DFT results

Calculations on the recoil ejection of GeCl from the surface of pristine Ge(100) in the p(2×2) buckled-dimer reconstruction after an uptake of 3.1 Cl atoms nm⁻² (T = 0 K, supercell area 1.28 nm², one trajectory following a 6.1 eV outward normal recoil of the whole GeCl species, with its Ge atom 2.03 Å deeper than the topmost atom and 3 Ge–Ge bonds to the surface) with r2SCAN molecular dynamics yield a magnetic moment summed over the atomic spheres of the GeCl at 185.32 fs of 0.23 μ_B and a magnetic moment summed over the atomic spheres of the GeCl at 238.91 fs of 0.31 μ_B.